{"compound": "Fe₃Ge (iron germanide)", "space_group": "Fm3̄m, No. 225", "system": "(110) surface plane, 8.0 Å film", "method": "DFT (r2SCAN)", "γ_surf [J/m^2]": 1.70}
{"compound": "Hf-Ga-Bi compound Hf₆GaBi₂", "space_group": "P6̄2m, No. 189", "system": "(101̄0) surface plane, 19.7 Å film", "method": "DFT (r2SCAN)", "γ_surf [J/m^2]": 1.44}
{"compound": "Hf-Zr-Bi compound HfZrBi", "space_group": "I4mm, No. 107", "system": "(110) surface plane, 10.6 Å film", "method": "MACE-MPA-0 (machine-learned potential)", "γ_surf [J/m^2]": 1.06}
{"compound": "Ti-Rh-Al compound TiRh₂Al", "space_group": "I4/mmm, No. 139", "system": "(100) surface plane, 6.2 Å film", "method": "HISS", "remark": "doubtful: it includes the strain energy of another functional's geometry", "γ_surf [J/m^2]": 2.64}
{"compound": "AlB2-type yttrium diboride", "system": "(101̄1) surface plane, 6.8 Å film", "method": "DFT (r2SCAN)", "γ_surf [J/m^2]": 1.86}
{"compound": "W₂B₃ (tungsten boride)", "space_group": "Imm2, No. 44", "system": "(100) surface plane, 4.5 Å film", "method": "r2SCAN+SOC", "remark": "doubtful: it includes the strain energy of another functional's geometry", "γ_surf [J/m^2]": 3.61}
{"compound": "K₅AuCl₄ (potassium gold chloride)", "space_group": "C2/m, No. 12", "system": "(100) surface plane, 12.9 Å film", "method": "hybrid DFT (HSE06)", "γ_surf [J/m^2]": 0.29}
{"compound": "LaNiSiN", "space_group": "P4/nmm, No. 129", "system": "(100) surface plane, 3.8 Å film", "method": "DFT-PBEsol", "γ_surf [J/m^2]": 1.46}